{"compound": "Cd5SSe5Zn", "space_group": "P3m1", "system": "(0001) plane strained biaxially by -1%", "method": "Stillinger-Weber (force field)", "energy relative to the unstrained structure [meV per atom]": 2.064, "average of the two in-plane principal stresses (tension taken as positive) [GPa]": -1.279}
{"compound": "Pd2V", "space_group": "Immm", "system": "(010) plane strained biaxially by +2%", "method": "PET-MAD-S 1.6 (machine-learned potential)", "energy relative to the unstrained structure [meV per atom]": 5.579, "average of the two in-plane principal stresses (tension taken as positive) [GPa]": 3.178}
{"compound": "B2Ta3", "space_group": "P4/mbm", "system": "(110) plane strained biaxially by -1.5%", "method": "MACE-MPA-0 (machine-learned potential)", "energy relative to the unstrained structure [meV per atom]": 11.19, "average of the two in-plane principal stresses (tension taken as positive) [GPa]": -9.588}
{"compound": "RuAl2", "space_group": "I4/mmm", "system": "+2% uniaxial strain along [110], other dimensions held", "method": "PBEsol", "energy relative to the unstrained structure [meV per atom]": 5.620, "uniaxial stress σ (positive in tension) [GPa]": 6.592}
{"compound": "wurtzstannite CdCu2GeS4", "system": "(010) plane strained biaxially by +1%", "method": "LDA", "energy relative to the unstrained structure [meV per atom]": 1.606, "average of the two in-plane principal stresses (tension taken as positive) [GPa]": 1.351}
{"compound": "Hg3N4W", "space_group": "I-42m", "system": "uniaxially strained by +1% along [001]", "method": "r2SCAN", "energy relative to the unstrained structure [meV per atom]": 0.285, "uniaxial stress σ (positive in tension) [GPa]": 0.605}
{"compound": "MoSi4C5", "space_group": "R3m", "system": "+0.5% biaxial strain in the (0001) plane", "method": "MACE-MPA-0 (machine-learned potential)", "energy relative to the unstrained structure [meV per atom]": 0.738, "average of the two in-plane principal stresses (tension taken as positive) [GPa]": 2.150}
{"compound": "Ag2Au4Cd3", "space_group": "C2/m", "system": "(010) plane strained biaxially by -2.4%", "method": "PBEsol", "remark": "doubtful", "energy relative to the unstrained structure [meV per atom]": 10.08}
{"compound": "CuO4RbW", "space_group": "I-4", "system": "(001) plane strained biaxially by -3%", "method": "r2SCAN", "energy relative to the unstrained structure [meV per atom]": 7.430, "average of the two in-plane principal stresses (tension taken as positive) [GPa]": -2.056}
{"compound": "B6Bi3PSb2", "space_group": "P3m1", "system": "uniaxially strained by +0.8% along [1-100]", "method": "SevenNet-0 (machine-learned potential)", "energy relative to the unstrained structure [meV per atom]": 0.376, "uniaxial stress σ (positive in tension) [GPa]": 0.801}
{"compound": "ordered AgGe0.5Si0.5Te2", "space_group": "Fmm2", "system": "uniaxially strained by -2% along [001]", "method": "r2SCAN", "energy relative to the unstrained structure [meV per atom]": 1.026, "uniaxial stress σ (positive in tension) [GPa]": -0.504}
{"compound": "AuCu6Pd2Pt3", "space_group": "I4mm", "system": "(100) plane strained biaxially by +1.5%", "method": "EAM (force field)", "energy relative to the unstrained structure [meV per atom]": 2.183, "average of the two in-plane principal stresses (tension taken as positive) [GPa]": 1.683}